Computed values

a single Nb adatom at a close-packed step of Mo(110) was studied in transition-state theory on RPBE with r2SCAN+rVV10's prefactor (remark: the same calculation in r2SCAN+rVV10 missed its lab check on barriers), where its rate per path of hopping along the step's foot (25 °C) equals 1500 s⁻¹, its rate per path of hopping along the step's foot (100 °C) equals 110000 s⁻¹, its rate per path of hopping along the step's foot (250 °C) equals 1.5e+07 s⁻¹ and its rate per path of hopping along the step's foot (400 °C) equals 2.2e+08 s⁻¹. Within transition-state theory on r2SCAN+rVV10, an isolated Cr adatom at the A-type step (square microfacet) of Au(111) (remark: this method missed its lab check on barriers) is found to have a rate per path of hopping along the step's foot (25 °C) of 190000 s⁻¹, a rate per path of hopping along the step's foot (100 °C) of 5.8e+06 s⁻¹, a rate per path of hopping along the step's foot (250 °C) of 2.8e+08 s⁻¹ and a rate per path of hopping along the step's foot (400 °C) of 2.4e+09 s⁻¹. Within transition-state theory on PBEsol with r2SCAN+rVV10's prefactor, an isolated Ni adatom at the A-type step (square microfacet) of Cu(111) (remark: the same calculation in r2SCAN+rVV10 missed its lab check on barriers) is found to have a rate per path of hopping along the step's foot (25 °C) of 42000 s⁻¹, a rate per path of hopping along the step's foot (100 °C) of 1.7e+06 s⁻¹, a rate per path of hopping along the step's foot (250 °C) of 1.2e+08 s⁻¹ and a rate per path of hopping along the step's foot (400 °C) of 1.2e+09 s⁻¹. an isolated Ag adatom at the A-type step (square microfacet) of Rh(111) was studied in transition-state theory on r2SCAN+rVV10 with PBEsol's prefactor (remark: this method missed its lab check on barriers; the slab's magnetism may be an artefact), where its rate per path of hopping along the step's foot (25 °C) equals 3.1e+07 s⁻¹, its rate per path of hopping along the step's foot (100 °C) equals 3.1e+08 s⁻¹, its rate per path of hopping along the step's foot (250 °C) equals 4.2e+09 s⁻¹ and its rate per path of hopping along the step's foot (400 °C) equals 1.8e+10 s⁻¹. Within transition-state theory on PBEsol, Ni/Zr(0001) (single adatom, B step, triangular microfacet) (remark: the same calculation in r2SCAN+rVV10 missed its lab check on barriers; the adatom is metastable, as it's lower once it enters or rearranges the surface; only a scale, as the barrier is under 3 kT) is found to have a rate per path of hopping along the step's foot (100 °C) of 1.7e+11 s⁻¹, a rate per path of hopping along the step's foot (250 °C) of 3.5e+11 s⁻¹ and a rate per path of hopping along the step's foot (400 °C) of 5.1e+11 s⁻¹. a single In adatom at a close-packed step of Ag(100) was studied in transition-state theory on PBEsol with r2SCAN+rVV10's prefactor (remark: the same calculation in r2SCAN+rVV10 missed its lab check on barriers), where its rate per path of hopping along the step's foot (25 °C) equals 1.5e+08 s⁻¹, its rate per path of hopping along the step's foot (100 °C) equals 1e+09 s⁻¹, its rate per path of hopping along the step's foot (250 °C) equals 9e+09 s⁻¹ and its rate per path of hopping along the step's foot (400 °C) equals 3e+10 s⁻¹. a single Pt adatom at a close-packed step of W(110) was studied in transition-state theory on r2SCAN+rVV10 (remark: this method missed its lab check on barriers; the slab's magnetism may be an artefact), where its rate per path of hopping along the step's foot (25 °C) equals 6200 s⁻¹, its rate per path of hopping along the step's foot (100 °C) equals 310000 s⁻¹, its rate per path of hopping along the step's foot (250 °C) equals 2.7e+07 s⁻¹ and its rate per path of hopping along the step's foot (400 °C) equals 3.2e+08 s⁻¹. Ir/Os(0001) (single adatom, B step, triangular microfacet) was studied in transition-state theory on r2SCAN+rVV10 (remark: this method missed its lab check on barriers), where its rate per path of hopping along the step's foot (25 °C) equals 0.0020 s⁻¹, its rate per path of hopping along the step's foot (100 °C) equals 1.7 s⁻¹, its rate per path of hopping along the step's foot (250 °C) equals 3600 s⁻¹ and its rate per path of hopping along the step's foot (400 °C) equals 250000 s⁻¹. a single Mo adatom at an A step (with a square microfacet) of Mg(0001) was studied in transition-state theory on PBEsol with r2SCAN+rVV10's prefactor (remark: the same calculation in r2SCAN+rVV10 missed its lab check on barriers; the adatom is metastable, as it's lower once it enters or rearranges the surface), where its rate per path of hopping along the step's foot (25 °C) equals 310000 s⁻¹, its rate per path of hopping along the step's foot (100 °C) equals 7.5e+06 s⁻¹, its rate per path of hopping along the step's foot (250 °C) equals 2.9e+08 s⁻¹ and its rate per path of hopping along the step's foot (400 °C) equals 2.2e+09 s⁻¹. an isolated Al adatom at the A-type step (square microfacet) of Hf(0001) was studied in transition-state theory on RPBE with PBEsol's prefactor (remark: the same calculation in r2SCAN+rVV10 missed its lab check on barriers; the slab's magnetism may be an artefact), where its rate per path of hopping along the step's foot (25 °C) equals 1500 s⁻¹, its rate per path of hopping along the step's foot (100 °C) equals 130000 s⁻¹, its rate per path of hopping along the step's foot (250 °C) equals 2e+07 s⁻¹ and its rate per path of hopping along the step's foot (400 °C) equals 3.4e+08 s⁻¹. a single Al adatom at an A step (with a square microfacet), with Sb in every second site of its edge, of Al(111) was studied in transition-state theory on RPBE with r2SCAN+rVV10's prefactor (remark: the same calculation in r2SCAN+rVV10 missed its lab check on barriers; the adatom is metastable, as it's lower once it enters or rearranges the surface; the added element's arrangement is assumed), where its rate per path of hopping along the step's foot (25 °C) equals 1.3e+09 s⁻¹, its rate per path of hopping along the step's foot (100 °C) equals 6.2e+09 s⁻¹, its rate per path of hopping along the step's foot (250 °C) equals 3.8e+10 s⁻¹ and its rate per path of hopping along the step's foot (400 °C) equals 1.1e+11 s⁻¹. a single Cr adatom at a close-packed step of Ni(100) was studied in transition-state theory on r2SCAN+rVV10 with RPBE's prefactor (remark: this method missed its lab check on barriers), where its rate per path of hopping along the step's foot (25 °C) equals 2e+08 s⁻¹, its rate per path of hopping along the step's foot (100 °C) equals 1.4e+09 s⁻¹, its rate per path of hopping along the step's foot (250 °C) equals 1.3e+10 s⁻¹ and its rate per path of hopping along the step's foot (400 °C) equals 4.5e+10 s⁻¹. an isolated Zr adatom at the A-type step (square microfacet) of Pt(111) was studied in transition-state theory on PBEsol (remark: the same calculation in r2SCAN+rVV10 missed its lab check on barriers; the adatom is metastable, as it's lower once it enters or rearranges the surface), where its rate per path of hopping along the step's foot (25 °C) equals 0.46 s⁻¹, its rate per path of hopping along the step's foot (100 °C) equals 190 s⁻¹, its rate per path of hopping along the step's foot (250 °C) equals 170000 s⁻¹ and its rate per path of hopping along the step's foot (400 °C) equals 7.6e+06 s⁻¹.